Compound	Space group	Case	Method	Remark	me* [m0]	experimental value
YAlSi2O7	C2/m	-	PBE	-	0.50	-
AlBN2	P3m1	-	LDA	-	0.49	-
GaNbC2	P63mc	+3% biaxial strain in the (11-20) plane, other dimensions held	PBEsol	-	0.37	-
GaY5N6	P-6m2	-	PW91	-	0.36	-
SnO	Cmc21	at 2 GPa	PBE+D3(BJ)	-	0.23	-
Sn2NBr	-	sheet, +0.8% uniaxial strain in its plane, at right angles to a shortest lattice vector	PBE	doubtful	0.28	-
ordered MoSe0.25S1.75	Cm	+2.25% biaxial strain in the (001) plane	GFN1-xTB (tight binding)	doubtful: it relaxed to a cell whose proportions differ from the given one's by over 8%	0.81	-
B1 SrS	-	+3% uniaxial strain along [001], other dimensions held	LAK	doubtful	0.45	-
CuAu-ordered GaAlAs2	P-4m2	-3% uniaxial strain along [100]	LDA	-	0.14	-
Pb3Hg3Zn2Se8	Cmm2	-	PBE	-	0.33	-
Na2TaNbO6	P4/m	-	r2SCAN	-	0.45	-
TiSiC2	Cm	-	LDA	doubtful	1.50	-
MgIn2SiO6	P-6m2	-	PBE+D3(BJ)	-	0.20	-
SrAl2TiO6	R32	at 7.5 GPa	PBE+U	-	1.26	-
ScAlO3	R3	-	PBEsol	doubtful	2.27	-
Y2HfGeO7	Cm	at 10 GPa	PBE	-	0.60	-
AlGaB2N4	P-42m	-	LDA	-	0.53	-
K3Sb	P63/mmc	-	PBE+D3	-	0.11	-
AuNaTe4	P2/c	at 2 GPa	PBE	doubtful: the gap is so narrow that the bands may be inverted	0.25	-
ordered Ge0.5Si2.5N4	Pm	+2% uniaxial strain along [010], other dimensions held	GFN1-xTB (tight binding)	-	0.89	-
ScGa2AlO6	Cm	+1.5% biaxial strain in the (100) plane	LAK	-	0.37	-
ZrPtS2Se2	-	2D sheet	GFN1-xTB (tight binding)	doubtful	0.73	-
InP	-	-2% biaxial strain in the (001) plane	PBE+D4	-	0.06	unstrained InP (F-43m): electron mass 0.077 m_e (conductivity)
CdScInO4	R3m	+1.5% uniaxial strain along [0001]	r2SCAN	-	0.27	-